Formula, Symmetry, System, Method, Remark, Result, experiment
LaSi2Ge2, P-3m1, on the lattice of LaAl2Ge2, WC, -, electronic density of states near the Fermi level (within about 0.2 eV) 0.563 states/eV per atom, -
Pt2Si3, No. 164, -, PBEsol, without LO-TO splitting, highest Γ-point phonon frequency 318 cm^-1, -
sphalerite (zinc sulfide), -, +3% biaxial strain in the (001) plane, GW (G0W0@PBE), -, calculated bandgap 3.11 eV, "unstrained ZnS (β, F-43m): band gap 3.54 eV (300 K)"
ordered CdS0.5Te0.5, No. 115, -, PBEsol, doubtful, mean linear thermal expansivity at 300 K 4.304 ppm/K, -